Calculated properties

Compound  Space group  Theory  Hill shear modulus [GPa]  Aggregate Young's modulus Y (VRH) [GPa]  C11 [GPa]  C12 [GPa]  C44 [GPa]  Hill-averaged Poisson ratio
PtCo$_4$Nb  F-43m  PET-OMat-S (machine-learned potential)  89.19  231.8  307.4  135.5  91.41  0.300